First-principles data

| Crystal | Symmetry | Case | Method | d_min(Cl-Nb) [angstrom] | d_min(Cl-C) [angstrom] | Distance from Cl to the nearest ideal C lattice site (vacant) [angstrom] |
|---|---|---|---|---|---|---|
| NbC | Fm-3m | one Cl atom captured by the C monovacancy, Cl coordination: 6 Nb + 12 C | r2SCAN | 2.53 | 3.18 | 0.00 |